We ran HSE06 on Ca on Al's site in AlSb (space group F-43m) (with the pure elements as reservoirs) (remark: not checked against measurements) and found that its formation energy with Fermi level in mid gap is 0.15 eV, its most stable charge with Fermi level in mid gap is -1 e, its formation energy with Fermi level at valence band top (charge 0) is 0.90 eV and its formation energy with Fermi level at valence band top (charge -1) is 1.03 eV.
When an Y-for-Al substitution in rhombohedral perovskite LaAlO3 (using elemental reference phases for the atomic chemical potentials) is calculated with r2SCAN with HSE06 band edges (remark: not checked against measurements), the formation energy with Fermi level in mid gap is 1.85 eV and the most stable charge with Fermi level in mid gap is 0.00 e.
We ran HSE06 on a Ru-for-Al substitution in tetragonal ordered In0.5Al0.5P (space group P-4m2) (using elemental reference phases for the atomic chemical potentials) (remark: a hybrid suits this metal reservoir poorly; not checked against measurements) and found that its formation energy with Fermi level in mid gap is 2.30 eV, its most stable charge with Fermi level in mid gap is 0.00 e, its formation energy with Fermi level at valence band top (charge +1) is 1.54 eV, its formation energy with Fermi level at valence band top (charge 0) is 2.30 eV, its formation energy with Fermi level at valence band top (charge -1) is 3.64 eV and its formation energy with Fermi level at valence band top (charge -2) is 5.75 eV.
When a Co-for-Al substitution in cubic ordered In0.25Al0.75As (space group P-43m) (ordered alloy, chemical potentials referenced to the elemental phases) is calculated with HSE06 (remark: a hybrid suits this metal reservoir poorly; not checked against measurements), the formation energy with Fermi level in mid gap is 0.93 eV, the most stable charge with Fermi level in mid gap is -1 e, the formation energy with Fermi level at valence band top (charge +1) is 1.73 eV, the formation energy with Fermi level at valence band top (charge 0) is 1.74 eV and the formation energy with Fermi level at valence band top (charge -1) is 2.00 eV.
When a B-for-Sn substitution in tetragonal Zn2SnO4 (space group P4122) (using elemental reference phases for the atomic chemical potentials) is calculated with HSE06 (remark: not checked against measurements), the formation energy with Fermi level in mid gap is 0.93 eV, the most stable charge with Fermi level in mid gap is -1 e, the formation energy with Fermi level at valence band top (charge +2) is -0.81 eV, the formation energy with Fermi level at valence band top (charge +1) is 0.15 eV, the formation energy with Fermi level at valence band top (charge 0) is 1.35 eV and the formation energy with Fermi level at valence band top (charge -1) is 2.59 eV.
When Ta at an interstitial site in tetragonal ordered Mg0.5Zn0.5Se (space group P-4m2) (ordered alloy, chemical potentials referenced to the elemental phases) is calculated with HSE06 (remark: a lower state may be missing; a hybrid suits this metal reservoir poorly; not checked against measurements), the formation energy with Fermi level in mid gap is 3.30 eV, the most stable charge with Fermi level in mid gap is 2 e, the formation energy with Fermi level at valence band top (charge +3) is -0.24 eV, the formation energy with Fermi level at valence band top (charge +2) is 0.36 eV, the formation energy with Fermi level at valence band top (charge +1) is 2.52 eV and the formation energy with Fermi level at valence band top (charge 0) is 5.28 eV.
When a vanadium-for-Al substitution in tetragonal ordered Ga0.5Al0.5Sb (space group P-4m2) (ordered alloy, chemical potentials referenced to the elemental phases) is calculated with r2SCAN+rVV10 with HSE06 band edges (remark: not checked against measurements), the formation energy with Fermi level in mid gap is 1.28 eV and the most stable charge with Fermi level in mid gap is 0.00 e.
We ran rev-vdW-DF2 with HSE06 band edges on O on Se's site in MgZn3Se4 (space group P-43m) (an ordered alloy, with the pure elements as reservoirs) (remark: not checked against measurements) and found that its formation energy with Fermi level in mid gap is -1.28 eV and its most stable charge with Fermi level in mid gap is 0.00 e.
When K on Ga's site in GaAl7N8 (space group Cm) (an ordered alloy, with the pure elements as reservoirs) is calculated with HSE06 (remark: not checked against measurements), the formation energy with Fermi level in mid gap is 6.73 eV, the most stable charge with Fermi level in mid gap is -2 e, the formation energy with Fermi level at valence band top (charge +2) is 6.45 eV, the formation energy with Fermi level at valence band top (charge +1) is 6.95 eV, the formation energy with Fermi level at valence band top (charge 0) is 8.12 eV and the formation energy with Fermi level at valence band top (charge -1) is 9.77 eV.
We ran HSE06 on a Se-for-N substitution in monoclinic ordered In0.125Al0.875N (space group Cm) (alloy with ordered site occupancy, 2a crystallographic site with 4 adjacent aluminum atoms, 1.94 Å away on average, μi set to the energy per atom of each pure element) (remark: not checked against measurements) and found that its formation energy with Fermi level in mid gap is 1.81 eV, its most stable charge with Fermi level in mid gap is 1 e and its formation energy with Fermi level at valence band top (charge +1) is -0.46 eV.
We ran r2SCAN+rVV10 with HSE06 band edges on Au on Cd's site in Mg3CdTe4 (space group P-43m) (an ordered alloy, with the pure elements as reservoirs) (remark: not checked against measurements) and found that its formation energy with Fermi level in mid gap is 1.75 eV and its most stable charge with Fermi level in mid gap is -1 e.
We ran rev-vdW-DF2 with HSE06 band edges on Rh on Mo's site in 2H-MoSe2 (space group P63/mmc) (with the pure elements as reservoirs) (remark: not checked against measurements) and found that its formation energy with Fermi level in mid gap is 2.91 eV and its most stable charge with Fermi level in mid gap is 0.00 e.
When Co on Ga's site in Ga7AlAs8 (space group F-43m) (an ordered alloy, on the 4a site with 4 As neighbours at a mean 2.46 Å, with the pure elements as reservoirs) is calculated with rev-vdW-DF2 with HSE06 band edges (remark: not checked against measurements), the formation energy with Fermi level in mid gap is 1.53 eV and the most stable charge with Fermi level in mid gap is -1 e.
When Na at an interstitial site in cubic ordered AlSb0.125As0.875 (space group F-43m) (ordered alloy, chemical potentials referenced to the elemental phases) is calculated with HSE06 (remark: a lower state may be missing; not checked against measurements), the formation energy with Fermi level in mid gap is 0.69 eV, the most stable charge with Fermi level in mid gap is 1 e and the formation energy with Fermi level at valence band top (charge +1) is -0.14 eV.
We ran HSE06 on I on S's site in Ge4SeS3 (space group P-1) (an ordered alloy, on the 2i site with 3 Ge neighbours at a mean 2.43 Å, with the pure elements as reservoirs) (remark: not checked against measurements) and found that its formation energy with Fermi level in mid gap is 1.12 eV, its most stable charge with Fermi level in mid gap is 1 e, its formation energy with Fermi level at valence band top (charge +1) is 0.30 eV and its formation energy with Fermi level at valence band top (charge 0) is 1.74 eV.
We ran rev-vdW-DF2 with HSE06 band edges on an Er-for-Al substitution in cubic AlP (using elemental reference phases for the atomic chemical potentials) (remark: the guest's 4f shell is frozen; not checked against measurements) and found that its formation energy with Fermi level in mid gap is 0.32 eV and its most stable charge with Fermi level in mid gap is 0.00 e.